Within PBE, a neutral native tantalum interstitial in Ba₂LaO₆Ta (#6) (30-atom cell) is found to have a net spin moment of the cell of 0.999 μB and a largest spin moment on one atom of 0.396 μB.

A neutral missing iodine atom in AlIMg₂N₂ (#119) (30-atom cell) was studied in mBJ, where its net spin moment of the cell equals 1 μB and its largest spin moment on one atom equals 0.014 μB.

Neutral fluorine at an interstitial site in rutile-type O₂Si (24-atom cell) was studied in PBE, where its net spin moment of the cell equals 1 μB and its largest spin moment on one atom equals 0.513 μB.

Within r2SCAN+rVV10, a tantalum dopant on a molybdenum site (next to 6 Te) in ordered MoS₀.₂₅Se₀.₇₅Te (#156) (1 in 16) is found to have a net spin moment of the cell of 1 μB and a largest spin moment on one atom of 0.161 μB.